DFT results

alpha-germanium, indium substitutional complexed with an interstitial fluorine atom, lowest formation energy configuration for each q; HSE (remark: it may have changed its form); change in formation energy at +2% biaxial strain in the (001) plane in the most favourable orientation (charge 0): -334 meV; change in formation energy at +1% strain under uniaxial stress along [110] in the most favourable orientation (charge 0): -108 meV